Calculated properties

compound & system & method & remark & ¹⁷O C_Q [MHz] & asymmetry parameter η of the electric field gradient tensor \\
\hline
amorphous InGaZnO4 & O atom (neighbours Ga at 1.84 Å (which has 3 O), Zn at 1.95 Å (5 O), Zn at 1.98 Å (5 O); 2.53 Å from the defect) at an O vacancy (charge 0; the missing O was bonded to 1 In, 1 Ga and 2 Zn; nearest metals Ga at 1.5 Å, Zn at 1.7 Å, In at 2.3 Å, Zn at 2.6 Å and Zn at 3.3 Å) & HSE06 on r2SCAN geometries & such values missed their lab check; a learned potential made the glass & -3.81 & 0.86 \\